Calculated properties

Br8 In2 Np1 Sr1 in P2/m | r2SCAN+rVV10 shifted to the HSE06 gap | refractive index at 589 nm (at 27° from c): 1.69 | refractive index at 589 nm (at 23° from a): 1.80 | refractive index at 589 nm (along b): 1.97
La1 Mo1 O8 P2 in P$\bar{3}$m1 | r2SCAN+U shifted to the HSE06 gap | refractive index at 589 nm (across c): 1.83 | refractive index at 589 nm (along c): 1.88
Lu(HSeO$_{3}$)(SeO$_{3}$)·2H$_{2}$O in P2$_{1}$2$_{1}$2$_{1}$ | r2SCAN+rVV10 shifted to the HSE06 gap | refractive index at 589 nm (along a): 1.80 | refractive index at 589 nm (along b): 1.78 | refractive index at 589 nm (along c): 1.76
Br1 Li3 S3 Te1 in R3m | r2SCAN shifted to the HSE06 gap | refractive index at 589 nm (across c): 2.27 | refractive index at 589 nm (along c): 2.07
Cl5 K2 Li1 Sr1 in Cmc2$_{1}$ | r2SCAN+rVV10 shifted to the HSE06 gap | refractive index at 589 nm (along a): 1.64 | refractive index at 589 nm (along b): 1.64 | refractive index at 589 nm (along c): 1.63
Cd1 Se1 in P6$_{3}$/m | r2SCAN+rVV10 shifted to the HSE06 gap | refractive index at 589 nm (across c): 2.59 | refractive index at 589 nm (along c): 2.57 [lab value: Cd1 Se1 (hexagonal, P63mc): refractive index = 2.452 (single crystal, at 3390 nm, in the basal plane), refractive index = 2.471 (single crystal, at 3390 nm, along c)]
Pb4 Ra1 Se5 in Immm | r2SCAN shifted to the HSE06 gap + spin-orbit coupling | refractive index at 589 nm (along a): 4.84 | refractive index at 589 nm (along b): 4.63 | refractive index at 589 nm (along c): 4.73
Ba1 Mg1 S2 in Pmmn | r2SCAN+rVV10 shifted to the HSE06 gap | refractive index at 589 nm (along a): 2.20 | refractive index at 589 nm (along b): 2.24 | refractive index at 589 nm (along c): 2.25